Simulation summary

[r²SCAN+rVV10] isolated Ru atom on W(110) with a (2×1) O superstructure (1/2 ML, triply coordinated hollow sites) (remark: this method missed its lab check on barriers; the adatom is metastable, as it's lower once it enters or rearranges the surface; a lower route may have been missed): activation energy for surface diffusion by hopping, second-lowest-barrier direction = 1.397 eV
[r²SCAN+rVV10] single Cu adatom on Si(100)-(2×1):H (1 H per Si dimer atom) (remark: this method missed its lab check on barriers; a lower route may have been missed; the adatom is metastable, as it's lower once it enters or rearranges the surface; it may sink or react before it hops; it has partly or wholly broken a bond of the surface; may depend on the cell and k-mesh): activation energy for surface diffusion by hopping, second-lowest-barrier direction = 0.335 eV
[r²SCAN+rVV10] a single Mo adatom on bare NiSi(010), in the setting Pnma, whose b is the shortest axis (remark: this method missed its lab check on barriers; probably depends on the cell's size; the thin slab distorts; the surface is metastable, as it has a lower form): activation energy for surface diffusion by hopping, second-lowest-barrier direction = 2.716 eV
[RPBE] a single Ir adatom on Cu(110) under 1.5% of biaxial compression (remark: not checked against measurements; the adatom is metastable, as it's lower once it enters or rearranges the surface): activation energy for surface diffusion by hopping, second-lowest-barrier direction = 2.220 eV, Ea for exchange with a surface atom = 0.180 eV
[r²SCAN+rVV10] ruthenium adatom on molybdenum (100) (remark: this method missed its lab check on barriers; the slab's magnetism may be an artefact): activation energy for surface diffusion by hopping, second-lowest-barrier direction = 1.320 eV, Ea for exchange with a surface atom = 1.155 eV
[r²SCAN+rVV10] Pt adatom on bare AlN(10-10) (remark: this method missed its lab check on barriers; the program warned about an electronic state): activation energy for surface diffusion by hopping, second-lowest-barrier direction = 1.625 eV